Simulation summary

NbW2Si6 (Fmmm), ε_[001] = +1%, uniaxial by CHGNet 0.3.0 (machine-learned potential) -> ΔE vs. the undeformed cell 0.713 meV atom⁻¹, σ (uniaxial, tension positive) 1.634 GPa
Au2BiScO4 (P-3m1), +0.75% biaxial strain parallel to (0001) by SevenNet-l3i5 (machine-learned potential) -> ΔE vs. the undeformed cell 0.619 meV atom⁻¹, mean in-plane stress σ∥ (positive = tensile) 0.792 GPa
SiO2 (C2/c), ε_[100] = -0.75%, uniaxial by PET-OMAD-S+D3(BJ) (machine-learned potential) -> ΔE vs. the undeformed cell 0.176 meV atom⁻¹, σ (uniaxial, tension positive) -0.547 GPa
ordered Ta0.5Nb0.5As0.5P0.5 (Pmm2), +0.75% biaxial strain parallel to (001) by DFT (PBE) -> ΔE vs. the undeformed cell 1.908 meV atom⁻¹, mean in-plane stress σ∥ (positive = tensile) 2.602 GPa
ordered Hf0.5Zr0.5GeO4 (I-4), +1% biaxial strain parallel to (001) by DFT (PBE) -> ΔE vs. the undeformed cell 2.563 meV atom⁻¹, mean in-plane stress σ∥ (positive = tensile) 4.224 GPa
La2ScAlO6 (I4/m), [100] axis strained by +2%, remaining dimensions unchanged by MACE-MPA-0+D3(BJ) (machine-learned potential) -> ΔE vs. the undeformed cell 4.274 meV atom⁻¹, σ (uniaxial, tension positive) 5.579 GPa
Li5NCl2 (R-3m), ε_[1-100] = -1.5%, uniaxial by PET-MAD-S 1.6 (machine-learned potential) -> ΔE vs. the undeformed cell 0.818 meV atom⁻¹, σ (uniaxial, tension positive) -1.309 GPa
SnSiO4 (Cmmm), -1% biaxial strain in the (001) plane by DFT (PBEsol) -> ΔE vs. the undeformed cell 2.982 meV atom⁻¹, mean in-plane stress σ∥ (positive = tensile) -4.370 GPa
ordered Sn0.25Si0.25Ge0.5 (P31m), -3% biaxial strain parallel to (0001) by GFN1-xTB (tight binding) -> ΔE vs. the undeformed cell 17.23 meV atom⁻¹, mean in-plane stress σ∥ (positive = tensile) -3.481 GPa
ordered In0.5Ga0.5P0.5Sb0.5 (Pmm2), +2% biaxial strain parallel to (001) by DFT-LDA -> ΔE vs. the undeformed cell 5.733 meV atom⁻¹, mean in-plane stress σ∥ (positive = tensile) 1.718 GPa
FeCoB (Cm), ε_[010] = +0.8%, uniaxial by PET-OMat-S (machine-learned potential) -> ΔE vs. the undeformed cell 0.426 meV atom⁻¹, σ (uniaxial, tension positive) 1.984 GPa
monoclinic HfO2, +1.8% shear, axes [100] and [010] by PET-OMat-S (machine-learned potential) -> ΔE vs. the undeformed cell 1.518 meV atom⁻¹, τ 2.328 GPa